First-principles data

hexagonal gallium mononitride, B_Ga-Li_Ga complex, charge -1, C1 symmetry, local vibrational mode: the 5th highest of 9, in a phonon gap by DFT-r2SCAN -> KE(defect B)/KE(mode) 0.22, squared amplitude of the normalised mass-weighted eigenvector on one N atom at a distance of 1.67 Å from the defect B 0.17, squared amplitude of the normalised mass-weighted eigenvector on one N atom at a distance of 1.65 Å from the defect B 0.16, squared amplitude of the normalised mass-weighted eigenvector on one N atom at a distance of 1.60 Å from the defect B 0.14, squared amplitude of the normalised mass-weighted eigenvector on one N atom at a distance of 1.66 Å from the defect B 0.11, tilt of the defect B atom's oscillation direction away from the c-axis 43 degrees